First-principles data

AuCu2Zn (P4/mmm), indium incorporated on the zinc sublattice (InZn), 1 in every 8 substituted | r²SCAN+SOC | density of states within about 0.4 eV of the Fermi energy 0.296 states/eV per atom
Mo3ReS6Se2 (Pmm2), neutral S-on-Se antisite, 24-atom cell | rev-vdW-DF2 (remark: doubtful: the cells may differ in a second way, such as a distortion that only some of them made, so their differences needn't come from the stated change) | density of states within about 0.4 eV of the Fermi energy 0.177 states/eV per atom
Sn4S3Se3Te2 (Pm), neutral Sn-on-Te antisite (site 2 of 2), 24-atom cell | HSE06+D3(BJ) | density of states within about 0.4 eV of the Fermi energy 0.176 states/eV per atom
Ca4Zn3Sn (R-3m), Au substituting for Zn (8-fold site), 1 in 12 | r²SCAN+SOC | density of states within about 0.4 eV of the Fermi energy 0.558 states/eV per atom
Y3Rh2AgIn3 (P-62m), Pb substituting for In, 16.7% Pb | HSEsol | density of states within about 0.4 eV of the Fermi energy 0.436 states/eV per atom
TaMo3Se8 (Pm) | r²SCAN+rVV10 | density of states within about 0.4 eV of the Fermi energy 0.306 states/eV per atom
NbAu2 (P6/mmm), cobalt incorporated on the gold sublattice (CoAu), 1 in every 18 substituted | vdW-DF2 | density of states within about 0.4 eV of the Fermi energy 0.433 states/eV per atom
yttrium hexaboride (Pm-3m), tungsten incorporated on the yttrium sublattice (WY), 1 in every 4 substituted | PBEsol | density of states within about 0.4 eV of the Fermi energy 0.185 states/eV per atom